Simulation summary

We ran r2SCAN on TiNbSiC (P6₃mc, no. 186) and found that its density of electronic states g(E) within roughly 0.2 eV on either side of the Fermi level is 0.402 states/eV per atom.
We ran PBEsol on Sc₃Au₂Sn₃ intermetallic (P6̄2m, no. 189) (in the Sc₃Ir₂Sn₃ lattice) and found that its density of electronic states g(E) within roughly 0.2 eV on either side of the Fermi level is 0.519 states/eV per atom.
When Rh₂CuAl₃ intermetallic (P3m1, no. 156) is calculated with r2SCAN+D3(BJ)-ATM+SOC, the density of electronic states g(E) within roughly 0.2 eV on either side of the Fermi level is 0.501 states/eV per atom.
We ran HSE06 on lanthanum titanium gallium germanide (LaTiGaGe₂) (I4̄m2, no. 119) (remark: doubtful: the average over energy may be far from the value at the Fermi level itself, and can even change the other way) and found that its density of electronic states g(E) within roughly 0.2 eV on either side of the Fermi level is 0.446 states/eV per atom.